Computed values

triclinic Ba18Y11BiMo6O54 (space group P-1, no. 2) / HSE06 / theoretical energy band gap 1.0 eV
hexagonal La3AgSnS7 (space group P6_3, no. 173) / HSE06 / theoretical Eg^dir 3.06 eV